Calculations on trigonal LaRhTeO6 (space group P312) with HSE yield a calculated energy band gap of 4.0 eV.

Calculations on Ge3Ir2Te3 (space group R-3) with HSE yield a calculated energy band gap of 1.2 eV.

Calculations on orthorhombic AuAlTe2 (space group Ibam) with r²SCAN+rVV10 yield a calculated energy band gap of 1.1 eV.

Calculations on CdFe2(AsO4)2(OH)2 (space group P21/c) with r²SCAN+U yield a calculated energy band gap of 3.0 eV.

Calculations on monoclinic Ho4PtCu3 (space group Pm) with r²SCAN (remark: 4f levels left out) yield a calculated energy band gap of 0.0 eV.

With HSE, we obtain for CuPt-ordered GaAlAs2 (space group R3m) a calculated energy band gap of 1.7 eV.

With r²SCAN+rVV10, we obtain for hexagonal Ga4TeSe3 (space group P63mc) a calculated energy band gap of 1.1 eV.

With G0W0 with spin-orbit coupling, we obtain for triclinic RbCO2N4 (space group P-1) a calculated energy band gap of 4.8 eV.